## tetragonal HfIn2Al [I-4m2, No. 119]
PBEsol results
atomic volume: 20.0 A^3/atom

## cubic ScZrMn4 [F-43m, No. 216]
rev-vdW-DF2+SOC results
electronic density of states near the Fermi level (within about 0.2 eV): 1.239 states/eV per atom
max. atomic spin moment m_s: 0.526 Bohr magnetons
largest orbital moment magnitude on any atom: 0.011 Bohr magnetons

## LiLaTe2 [R-3m]
HSE06 results
calculated smallest direct gap: 2.677 eV

## cubic Sc3Zr [Pm-3m, No. 221]
WC results
remark: doubtful
avg. Fermi velocity v_F: 1.872 10⁵ m/s

## tetragonal In6ZnGeN8 [P-42m, No. 111]
PBEsol results
bulk elastic modulus: 142 GPa

## orthorhombic SrMgPt2Ga4 [Amm2, No. 38]
PET-OMat-S (machine-learned potential) results
formation energy per atom: -0.61 eV/atom

## orthorhombic KNa2SbS2Se2 [Fmm2, No. 42]
PET-OMAD-S+D3(BJ) (machine-learned potential) results
formation energy per atom: -0.86 eV/atom

## rhombohedral Cd8S6SeTe [R3m, No. 160], uniaxially strained by -1% along [0001]
Stillinger-Weber (force field) results
lowest ω_opt(Γ) (< 0 if imaginary): 29.53 cm⁻¹

## Sc3ZnAl2 [P4/mmm]
HSEsol results
remark: without LO-TO splitting
ω_max(Γ): 294 cm⁻¹

## monoclinic RbCs3KF5 [Cm, No. 8]
GW (G₀W₀@PBE) results
calculated band gap: 8.44 eV

## monoclinic In2Ge2O7, biaxially strained by +0.5% in the (001) plane
vdW-DF results
strain energy per atom: 0.312 meV/atom
avg. in-plane stress (+ = tension): 0.682 GPa

## Y4S2TeSeH4 [C2/m]
PET-OMAD-S (machine-learned potential) results
remark: without LO-TO splitting
ω_max(Γ): 1252 cm⁻¹